DFT results

Crystal & Space group & Functional & Remark & Alloy formation enthalpy from the P42/nmc parent compounds HfO$_2$ and SnO$_2$ [meV per atom] \\
\hline
SnHfO$_4$ & I4$_1$/a & MACE-MPA-0+D3(BJ) (machine-learned potential) & doubtful: the cell and its end members may not have kept one structure & -0.900 \\
SnHf$_3$O$_8$ & I-42m & MACE-MPA-0+D3(BJ) (machine-learned potential) & doubtful: the cell and its end members may not have kept one structure & 7.916 \\